DFT results

According to DFT-r2SCAN, the BiSrLi(100) surface (Pnma, No. 62) (16.2 Å slab) (remark: doubtful: the cells may differ in a second way, such as a distortion that only some of them made, so their differences needn't come from the stated change) has a surface energy γ of 0.80 J m⁻².